## monoclinic nickel tungstate (NiWO4) (P2_1/c, #14)
PBEsol results
magnetic moment per atom: 0.33 μ_B/atom

## trigonal BaIrSbO6 (P312, #149)
r2SCAN results
directionally averaged hole effective mass (harmonic mean): 1.711 m₀
maximum spin magnetic moment on a single atom: 0.979 μB

## rhombohedral MoAl5 (R-3c, #167), molybdenum-site zirconium, 1-in-8 replacement
rev-vdW-DF2 results
density of states within about 0.4 eV of the Fermi energy: 0.234 states/eV per atom

## tetragonal Cs2SnCl4Br2 (I4/mmm, #139), neutral interstitial chlorine, 36 atoms/cell
PBEsol results
remark: doubtful
theoretical max. energy gap near E_F: 1.181 eV

## rocksalt neptunium monoselenide, (110) face, 8.0 Å thick
PBEsol results
E_surf: 1.28 J/m²

## monoclinic MnPt6Ni5 (P2/m, #10)
HSE06 results
density of states within about 0.4 eV of the Fermi energy: 0.322 states/eV per atom
DOS spin polarization near E_F: -30.04 %
maximum spin magnetic moment on a single atom: 4.167 μB

## Cu6Pd2Sn3 (C2/m)
r2SCAN+rVV10 results
density of states within about 0.4 eV of the Fermi energy: 0.278 states/eV per atom
E_mix (ref. Pd8Sn3 and Cu8Sn3, both C2/m): -36.80 meV atom⁻¹

## monoclinic Ag4CuAl3 (P2/m, #10)
PBEsol results
density of states within about 0.2 eV of the Fermi energy: 0.247 states/eV per atom